First-principles data

- Zr5CuSb3 (P63/mcm): r2SCAN meta-GGA single-axis rms displacement u_rms (Zr, 0 K) 0.036 Å, single-axis rms displacement u_rms (Cu, 0 K) 0.045 Å, single-axis rms displacement u_rms (Sb, 0 K) 0.034 Å
- cubic zirconium oxysulfide: r2SCAN meta-GGA (remark: signs depend on the cell's orientation) piezoelectric charge coefficient d14 -9.4 pC/N
- InPSeS3 (No. 1), electrons: HSE06 + SOC thermopower at 900 K for a doping level of 1e+18 cm⁻³ -707 uV/K, thermopower at 900 K for a doping level of 1e+19 cm⁻³ -509 uV/K, thermopower at 900 K for a doping level of 1e+20 cm⁻³ -314 uV/K, thermopower at 900 K for a doping level of 1e+21 cm⁻³ -141 uV/K
- PdPS (palladium phosphide sulfide) (No. 60), electrons: r2SCAN + SOC (remark: The undoped crystal's own electrons and holes change the coefficient by 10 μV/K or more up to 10¹⁸ per cm³ at 900 K, and the second set's often at heavier doping and lower temperature too. Those values hang on the gap, and on giving electrons and holes the same relaxation time. r2SCAN usually makes a gap too narrow. HSE06 gives these bands a gap of 1.80 eV) maximum S²σ/τ at room temperature 16 ×10¹⁰ W/(m K² s), maximum S²σ/τ at 600 K 33 ×10¹⁰ W/(m K² s), maximum S²σ/τ at 900 K 50 ×10¹⁰ W/(m K² s)